According to HSE06, AgCu2AsSe4 in Fmm2 has a calculated band gap of 0.46 eV. At the TM level, the (100) surface of AuAsTe in C2/m (22.9 Å film) shows a calculated band gap of 0.00 eV. At the HISS level, the (1 0 1) facet of Fe4CoSi in No. 123 (10.6 Å thick layer) shows a calculated band gap of 0.00 eV. According to r²SCAN+rVV10, BaFeRhAs2 in No. 119 has a calculated band gap of 0.00 eV. According to HSE06+D3, CdCl2-type NiO2 has a calculated band gap of 2.67 eV. According to HSE06, MnNi5 in No. 65 has a calculated band gap of 0.00 eV. At the r²SCAN+rVV10 level, the (100) surface of Cd5S4Se in I-4 (13.9 Å film) shows a calculated band gap of 1.16 eV. According to PBEsol+DMFT, Na2CrF4 in No. 14 has a calculated band gap of 4.03 eV. According to HSE06, La3ScZn4 in P4/mmm has a calculated band gap of 0.00 eV. At the HSEsol level, B-Ta2O5 shows a calculated band gap of 4.56 eV. Experiment gives Ta2O5 (phase not stated) a band gap of 4.2 eV (300 K). According to rev-vdW-DF2, TeSeO4 in Pmc21 has a calculated band gap of 3.00 eV. At the HSE06 level, the (1 0 0) facet of Y4SiAs2Se in No. 119 (14.3 Å thick layer) shows a calculated band gap of 0.00 eV. At the PBEsol+D3(BJ) level, the (1 1 0) facet of CsKSiH6 in No. 216 (8.6 Å thick layer) shows a calculated band gap of 2.15 eV. At the vdW-DF3-opt2 level, BaMg2N2O8 in No. 147 shows a calculated band gap of 4.40 eV. According to HSE06, ordered Ga0.6Al0.4As0.8Sb0.2 in No. 8 has a calculated band gap of 1.50 eV. According to HSE06, a (110) film of CrIr4 (about 8 Å thick ({210} on the underlying cubic axes)) has a calculated band gap of 0.00 eV. At the rev-vdW-DF2 level, the (11-20) surface of Ge6SiC in R3m (3.8 Å film) shows a calculated band gap of 0.52 eV. At the HSE06 level, Ni3Sn2Sb in No. 63 shows a calculated band gap of 0.00 eV. According to r²SCAN+D3(BJ)-ATM, the (11-20) facet of Mg2InN in No. 166 (8.0 Å thick layer) has a calculated band gap of 0.00 eV. According to r2SCAN, the (110) surface of Hf4O in Fdd2 (14.9 Å film) has a calculated band gap of 0.00 eV. According to HSE06, the (0 1 0) facet of NbMo5 in No. 12 (6.7 Å thick layer) has a calculated band gap of 0.00 eV. At the HSE06 level, Ni2Ga2Al in No. 164 shows a calculated band gap of 0.00 eV. At the HSE06 level, the (0001) facet of corundum-type In2O3 in No. 167 (7.3 Å thick layer) shows a calculated band gap of 3.02 eV. As measured, bulk In2O3 (corundum (α), R-3c) has an optical gap of 3.7 eV. At the v2-sregTM level, SrZn2Sn2 in No. 11 shows a calculated band gap of 0.00 eV. At the HSE06 level, Ti5RuFe4 in P4/mmm shows a calculated band gap of 0.00 eV. At the TASK level, the (11-20) facet of CdInSbSe in No. 160 (6.7 Å thick layer) shows a calculated band gap of 1.83 eV. According to r²SCAN+D3(BJ)-ATM, the (110) surface of V2Pd3 in I4/mmm (7.6 Å film) has a calculated band gap of 0.00 eV. At the r2SCAN level, the (010) surface of Zr3CoBi in P21/m (7.9 Å film) shows a calculated band gap of 0.00 eV. At the TM level, the (0 1 0) facet of BaPdCl4 in No. 60 (18.6 Å thick layer) shows a calculated band gap of 1.55 eV. According to BLYP, Au5Zn2Al2 in No. 12 has a calculated band gap of 0.00 eV. According to GW (G0W0 from r²SCAN), Hf3Zr3S2Se10 in No. 8 has a calculated band gap of 1.29 eV. According to HSE06, the (100) surface of Ti4VIr3 in I4/mmm (6.5 Å film) has a calculated band gap of 0.00 eV.